Relaxed structures from a DFT study of an ordered monolayer of the thiol C6HF5S (R-SH → RS* + H*, R = pentafluorophenyl, H* on a surface anion) on bare monoclinic HfO2(001)

They can include metastable forms, forms that only their symmetry keeps from distorting, and reference structures, such as a clean host or a free molecule. Many lattices were held, and may come from another functional. Learned potentials proposed many of the starting structures, and made any amorphous part.

A slab (6 C, 5 F, 1 H, 16 Hf, 32 O and 1 S atoms), relaxed in rev-vdW-DF2 with the first 12 atoms held:
61
Lattice="5.0895 0 0 0 10.3684 0 0 0 36" pbc="T T F"
O 4.043 3.686 1
O 4.043 8.87 1
O 1.29 1.035 1.263
O 1.29 6.219 1.263
Hf 2.806 4.949 1.895
Hf 2.806 10.133 1.895
Hf 0.106 2.399 2.099
Hf 0.106 7.583 2.099
O 1.55 3.67 2.667
O 1.55 8.854 2.667
O 3.633 1.3 2.998
O 3.633 6.484 2.998
O 3.934 3.964 3.582
O 3.919 9.15 3.594
O 0.883 1.578 3.979
O 0.882 6.776 3.98
Hf 2.472 2.803 4.46
Hf 2.457 8 4.482
Hf 4.739 0.232 4.828
Hf 4.75 5.419 4.816
O 1.244 4.182 5.28
O 1.18 9.303 5.356
O 3.189 1.308 5.725
O 3.204 6.499 5.739
O 3.622 3.857 6.175
O 3.554 9.04 6.201
O 0.483 1.04 6.626
O 0.49 6.224 6.655
Hf 2.071 4.943 7.089
Hf 2.024 10.154 7.14
Hf 4.347 2.392 7.477
Hf 4.302 7.556 7.488
O 0.909 3.54 7.925
O 0.584 9.047 8.141
O 2.922 1.198 8.344
O 2.821 6.395 8.366
O 3.237 3.872 8.837
O 3.083 8.966 8.819
O 0.227 1.525 9.319
O 0.11 6.729 9.278
Hf 1.682 2.83 9.816
Hf 4.302 10.285 9.82
Hf 1.617 7.89 9.866
Hf 3.932 5.385 10.086
O 0.494 4.217 10.476
O 0.453 9.188 10.85
O 2.839 0.868 10.894
O 2.78 6.777 10.976
H 2.784 0.924 11.867
S 3.165 3.682 11.955
F 0.825 2.066 12.712
C 1.95 4.124 13.144
C 0.945 3.208 13.462
F 3.048 6.147 13.774
C 2.042 5.263 13.951
C 0.065 3.391 14.519
F 4.2 2.475 14.795
C 1.148 5.491 14.997
C 0.159 4.552 15.284
F 1.253 6.603 15.75
F 4.375 4.768 16.286
